With r2SCAN+rVV10, we obtain for the etch step (*N)SiF3 + COF2(g) → *N(COF) + SiF4(g) (COF2 breaking the last Si-N back bond; once the site has reacted with 2 HF) on F/NH-terminated β-Si$_{3}$N$_{4}$(0001) (6.0 F/nm², 6.0 NH/nm²) (supercell cross-section 1.50 nm²) a Si-F distance at the transition state (a bond that the reaction forms) of 1.96 Å, a N-C distance at the transition state (a bond that the reaction forms) of 1.73 Å, a scissile F–C bond length in the transition structure of 1.55 Å, a scissile Si–N bond length in the transition structure of 1.83 Å and a lower bound for the imaginary wavenumber at the transition state of 268 cm^-1.
Calculations on the etch step (*Si)2(*SiH)Si• + CHF3(g) → (*Si)2(*SiH)SiF + CHF2(g) (the dangling bond taking F from CHF3) on (100) silicon with a 2×1 dimer reconstruction and every dimer atom singly H-terminated (supercell cross-section 1.18 nm²) with r2SCAN+rVV10 yield a Si-F distance at the transition state (a bond that the reaction forms) of 2.00 Å, a scissile F–C bond length in the transition structure of 1.71 Å and a lower bound for the imaginary wavenumber at the transition state of 695 cm^-1.